amorphous In-Zn oxide (In:Zn = 1:3), O atom (bonded to 2 In and 2 Zn; 3.35 Å from the defect) at an O vacancy holding one H (charge +1; as H on metal; the missing O was bonded to 1 In and 3 Zn; nearest metals Zn at 1.9 Å, In at 2.1 Å, Zn at 2.3 Å, Zn at 2.8 Å and Zn at 3.2 Å) / DFT (r2SCAN) (remark: such values missed their lab check; a learned potential made the glass) / nuclear quadrupole coupling constant C_Q of ¹⁷O: 3.07 MHz / η$_{Q}$: 0.19
a-InGaZnO$_{4}$ obtained at a quenching rate of 270 K ps⁻¹, O atom (bonded to 3 In and 1 Ga; 2.92 Å from the defect) at an O vacancy holding two H (charge 0; as two H on metals; the missing O was bonded to 2 In, 1 Ga and 1 Zn; nearest metals Ga at 1.8 Å, In at 2.2 Å, In at 2.3 Å, Zn at 2.3 Å and In at 3.6 Å) / HSE06 on r2SCAN geometries (remark: such values missed their lab check; a learned potential made the glass) / nuclear quadrupole coupling constant C_Q of ¹⁷O: 1.93 MHz
non-crystalline In–Ga–Zn oxide with [In]:[Ga]:[Zn] = 2:3:1, O atom (bonded to 2 In, 1 Ga and 1 Zn; 3.59 Å from the defect) at interstitial H (charge -1; as a hydroxyl; nearest metals Ga at 2.3 Å, Ga at 2.4 Å, Ga at 2.5 Å, In at 2.5 Å and In at 2.8 Å) / HSE06 on r2SCAN geometries (remark: such values missed their lab check; a learned potential made the glass; it may ionize in a larger cell; metals trap two of the electrons, and in HSE06 such forms are almost never as stable as charge +1) / nuclear quadrupole coupling constant C_Q of ¹⁷O: 3.06 MHz
amorphous Ga-Zn-O with Ga:Zn = 2:1, O atom (bonded to 2 Ga and 1 Zn; 3.67 Å from the defect) at interstitial H (charge +1; as a hydroxyl; nearest metals Ga at 2.4 Å, Zn at 2.5 Å, Ga at 2.7 Å, Ga at 2.8 Å and Zn at 2.8 Å) / HSE06 on r2SCAN geometries (remark: such values missed their lab check; a learned potential made the glass; the sign means little, as η is near 1) / nuclear quadrupole coupling constant C_Q of ¹⁷O: 5.59 MHz
non-crystalline In–Ga–Zn oxide with [In]:[Ga]:[Zn] = 1:1:4, O atom (bonded to 2 Ga and 2 Zn; 2.81 Å from the defect) at interstitial H (charge -1; as H on metal; nearest metals Ga at 1.5 Å, Ga at 2.3 Å, Zn at 2.5 Å, Zn at 3.0 Å and Ga at 3.1 Å) / HSE06 on r2SCAN geometries (remark: such values missed their lab check; a learned potential made the glass; usually not the lowest form at this charge) / nuclear quadrupole coupling constant C_Q of ¹⁷O: 3.05 MHz
amorphous In-Ga-Zn oxide (In:Ga:Zn = 1:2:1), O atom (bonded to 2 In, 1 Ga and 1 Zn; to 1 In, 1 Ga and 1 Zn without the defect; 2.42 Å from the defect) at an O vacancy holding one H (charge +1; as H on metal; the missing O was bonded to 1 In, 2 Ga and 1 Zn; nearest metals Zn at 1.9 Å, In at 2.0 Å, Ga at 2.4 Å, Ga at 2.9 Å and Ga at 3.2 Å) / LAK on r2SCAN geometries (remark: such values missed their lab check; a learned potential made the glass; includes a lasting rearrangement of the glass) / nuclear quadrupole coupling constant C_Q of ¹⁷O: -2.60 MHz
non-crystalline In–Ga–Zn oxide with [In]:[Ga]:[Zn] = 3:1:1, O atom (bonded to 1 In, 1 Ga and 1 Zn; to 2 In, 1 Ga and 1 Zn without the defect; 2.60 Å from the defect) at an O vacancy holding one H (charge +1; as H on metal; the missing O was bonded to 2 In and 2 Zn; nearest metals Zn at 1.8 Å, In at 2.2 Å, Zn at 2.6 Å, In at 3.1 Å and Ga at 3.1 Å) / LAK on r2SCAN geometries (remark: such values missed their lab check; a learned potential made the glass) / nuclear quadrupole coupling constant C_Q of ¹⁷O: 4.66 MHz
non-crystalline In–Ga–Zn oxide with [In]:[Ga]:[Zn] = 10:1:1, O atom (bonded to 3 In; 1.68 Å from the defect) at an O vacancy holding two H (charge +2; as one H on metal and a hydroxyl; the missing O was bonded to 2 In, 1 Ga and 1 Zn; nearest metals In at 2.1 Å, Zn at 2.2 Å, In at 2.2 Å, Ga at 2.4 Å and Ga at 3.7 Å) / HSE06 on r2SCAN geometries (remark: such values missed their lab check; a learned potential made the glass) / nuclear quadrupole coupling constant C_Q of ¹⁷O: 5.38 MHz
non-crystalline In–Ga–Zn oxide with [In]:[Ga]:[Zn] = 4:2:3, O atom (bonded to 1 In, 1 Ga and 1 Zn at 1.81 to 2.05 Å), defect-free, melt-quenched sample 6 / r2SCAN with semicore states (remark: such values missed their lab check; a learned potential made the glass) / nuclear quadrupole coupling constant C_Q of ¹⁷O: 4.95 MHz
amorphous In-Ga-O with In:Ga = 1:1, O atom (bonded to 2 In and 1 Ga; 2.85 Å from the defect) at an O vacancy holding one H (charge -1; as H on metal; the missing O was bonded to 1 In and 2 Ga; nearest metals Ga at 1.9 Å, Ga at 2.0 Å, In at 2.2 Å, In at 3.1 Å and Ga at 3.2 Å) / DFT (r2SCAN) (remark: such values missed their lab check; a learned potential made the glass; it may ionize in a larger cell; metals trap two of the electrons, and in HSE06 such forms are almost never as stable as charge +1) / nuclear quadrupole coupling constant C_Q of ¹⁷O: 4.91 MHz / η$_{Q}$: 0.24
non-crystalline In–Ga–Zn oxide with [In]:[Ga]:[Zn] = 2:1:1, O atom (bonded to 1 In, 2 Ga and 1 Zn at 1.87 to 2.32 Å), defect-free, melt-quenched sample 7 / HSE06 on r2SCAN geometries (remark: such values missed their lab check; a learned potential made the glass) / nuclear quadrupole coupling constant C_Q of ¹⁷O: 3.14 MHz
amorphous Ga$_{2}$O$_{3}$, O atom (bonded to 4 Ga; 3.14 Å from the defect) at an O vacancy holding one H (charge +1; as H on metal; the missing O was bonded to 3 Ga; nearest metals Ga at 1.9 Å, Ga at 2.2 Å, Ga at 2.3 Å, Ga at 3.3 Å and Ga at 3.7 Å) / HSE06 on r2SCAN geometries (remark: such values missed their lab check; a learned potential made the glass) / nuclear quadrupole coupling constant C_Q of ¹⁷O: 2.40 MHz
non-crystalline In–Ga–Zn oxide with [In]:[Ga]:[Zn] = 1:3:6, O atom (bonded to 1 In, 1 Ga and 2 Zn; 3.83 Å from the defect) at an O vacancy (charge 0; the missing O was bonded to 1 In, 2 Ga and 1 Zn; nearest metals Ga at 1.7 Å, Ga at 1.7 Å, Zn at 1.8 Å, In at 2.7 Å and Ga at 3.2 Å) / HSE06 on r2SCAN geometries (remark: such values missed their lab check; a learned potential made the glass) / nuclear quadrupole coupling constant C_Q of ¹⁷O: -3.24 MHz
amorphous In-Ga-Zn oxide (In:Ga:Zn = 1:3:2), O atom (bonded to 3 Ga; 2.80 Å from the defect) at an O vacancy (charge 0; the missing O was bonded to 1 In and 3 Ga; nearest metals Ga at 1.4 Å, Ga at 1.5 Å, Ga at 2.4 Å, In at 2.4 Å and Ga at 3.2 Å) / LAK on r2SCAN geometries (remark: such values missed their lab check; a learned potential made the glass) / nuclear quadrupole coupling constant C_Q of ¹⁷O: 5.28 MHz
amorphous Ga-Zn-O with Ga:Zn = 1:5, O atom (bonded to 4 Zn; 3.86 Å from the defect) at interstitial H (charge -1; as a hydroxyl; nearest metals Zn at 2.4 Å, Zn at 2.4 Å, Zn at 2.4 Å, Ga at 2.9 Å and Zn at 2.9 Å) / DFT (r2SCAN) (remark: such values missed their lab check; a learned potential made the glass; metals trap two of the electrons, and in HSE06 such forms are almost never as stable as charge +1) / nuclear quadrupole coupling constant C_Q of ¹⁷O: -1.61 MHz / η$_{Q}$: 0.79
non-crystalline In–Ga–Zn oxide with [In]:[Ga]:[Zn] = 5:1:3, O atom (bonded to 2 In and 1 Ga; 2.73 Å from the defect) at interstitial H (charge -1; as H on metal; nearest metals Zn at 1.7 Å, In at 1.8 Å, Zn at 2.6 Å, Zn at 3.1 Å and Ga at 3.2 Å) / DFT (r2SCAN) (remark: such values missed their lab check; a learned potential made the glass; usually not the lowest form at this charge) / nuclear quadrupole coupling constant C_Q of ¹⁷O: 4.73 MHz / η$_{Q}$: 0.60